DFT results

crystal; system; functional; remark; d(Si–O) of the new bond in the product [Å]; d(O–H) of the new bond in the product [Å]
amorphous SiO2 with 1.4 free OH per nm²; etch step (*O)3SiF + H2O(g) → (*O)2SiF(OH) + *OH (H2O breaking the Si-O back bond), at the Si that starts bonded to F at 1.58, O at 1.62, O at 1.64 and O at 1.66 Å, whose 1.66 Å bond breaks, 1.45 nm² cell; r2SCAN+rVV10; "one patch of a glass that a learned potential made; one site of one small amorphous model; the surface is metastable, as it has a lower form"; 1.63; 0.97